hexagonal Hf2Zn3Al intermetallic in P6_3/mmc by r²SCAN -> real part ε_1 of the complex permittivity for 633 nm light 0.17, ε_2 at 633 nm 18
Ba2PdAu in Fm-3m by r²SCAN -> total DOS at the Fermi energy calculated with SOC 0.51 per eV per atom
triclinic Ag2AuSn2 intermetallic in P-1 by r²SCAN -> average partial charge on silver by Bader partitioning -0.08 e, average partial charge on gold by Bader partitioning -0.67 e, average partial charge on tin by Bader partitioning 0.41 e
monoclinic Sr2Mg2Pt intermetallic in C2/c by r²SCAN -> optical reflectivity R at 450 nm 49 %, optical reflectivity R at 550 nm 57 %, optical reflectivity R at 633 nm 63 %, optical reflectivity R at 650 nm 64 %
tetragonal K2Cu2TiS4 (potassium copper titanium sulfide) in P4_2/mcm by r²SCAN -> energy offset between the first and second valence bands 0.00 eV
Sr2PtNpO6 in C2/m by r²SCAN -> net magnetic moment μ 0.0 μB/atom
rhombohedral KNa2AcBr6 (potassium sodium actinium bromide) in R3 by r2SCAN+rVV10 shifted to the HSE06 gap -> ordinary refractive index at 589 nm 1.75, refractive index n_c at 589 nm 1.74
rhombohedral Li4DyTm3S8 (lithium dysprosium thulium sulfide) in R-3m by r²SCAN -> enthalpy of formation -2.1 eV per atom